First-principles data

TiWAl4 [Amm2], neutral W antisite on the Ti site (WTi), supercell of 36 atoms by r2SCAN meta-GGA => average DOS within approximately ±0.4 eV of the Fermi level 0.553 states/eV per atom
Ag5CuSn2 [Pm], Sb-for-Sn substitution (SbSn) (site 2 of 2), substituted fraction x = 1/8 by rev-vdW-DF2 (remark: doubtful: it includes the strain energy of another functional's geometry) => substitution energy E_sub 0.1 eV
TiZrPTe2, 2D sheet by DFT (PBE) => a 3.740 angstrom, unit cell dimension b 6.498 angstrom, thickness t measured between outermost atomic centres 6.601 angstrom
K2HgO2 [I4/mmm], (100) facet, 7.8 Å slab by HSE06@PBE => computed minimum direct band gap 2.749 eV
ScTlSe2 [R-3m], (11-20) facet, 7.8 Å slab by PET-OMAD-S (machine-learned potential) => E_surf 0.5 J/m²
CrB-type CaSi [Cmcm], (001) facet, 3.9 Å slab by DFT (PBEsol) => average nearest-neighbor distance 2.657 angstrom, distance between the top and bottom atomic planes of the slab 2.095 angstrom, shortest interatomic contact 2.315 angstrom
Ni8CO [P4/mmm], neutral B interstitial (B_i), 40-atom cell, μi = μi(pure element) by DFT (PBEsol) => energy of formation -0.5 eV
CoCuSi4 [R-3m], (11-20) facet, 3.9 Å slab by DFT (PBEsol) => vacuum work function 4.5 eV
L12 ScPt3, Y-for-Sc substitution (YSc), substituted fraction x = 1/8 by DFT (PBE) => substitution energy E_sub 0.4 eV
Ti2WSi3Ge3 [C2] by DFT (PBEsol) => average DOS within approximately ±0.4 eV of the Fermi level 0.322 states/eV per atom, ΔH_mix relative to Ti2WGe6 (C222) and Ti2WSi6 (C222) 23.91 meV atom⁻¹
NbMnSi [P-62m], Ga-for-Si substitution (GaSi) (next to 6 Mn and 3 Nb), 11.1% Ga-doped by DFT (PBEsol) => a 6.384 angstrom, c-axis lattice parameter 3.437 angstrom, average nearest-neighbor distance at the 9-coordinate dopant site 2.489 angstrom, volume change per atom 0.616 %
Mg8ZnCdO10 [R-3m] by SevenNet-l3i5 (machine-learned potential) (remark: doubtful: the cell and its end members may not have kept one structure) => ΔH_mix relative to Mg4ZnO5 (R-3m) and Mg4CdO5 (R-3m) 0.574 meV atom⁻¹